formula, space group, system, theory, theoretical energy band gap [eV]
ScSbSeTe2, -, nanosheet, HSE03, 1.16
WV3SeTe7, Pm, +1% biaxial strain in the (001) plane, LDA, 0.00